DFT results

Task: estimate the r²SCAN result for the (021) facet of In$_{4}$MgNi (Cmcm) (no spin).
Answer: γ$_{surf}$ 0.66 J m⁻²

Task: estimate the r²SCAN result for the (01$\bar{1}$4) facet of Ag$_{2}$BaS$_{4}$Sn (P3$_{1}$21).
Answer: γ$_{surf}$ 0.42 J m⁻²

Task: estimate the r²SCAN result for the (10$\bar{1}$1) facet of Ag$_{3}$Y$_{7}$ (P6$_{3}$mc).
Answer: γ$_{surf}$ 1.03 J m⁻²

Task: estimate the r²SCAN result for the (111) surface of Zr7O11N2 (P1).
Answer: γ$_{surf}$ 1.19 J m⁻²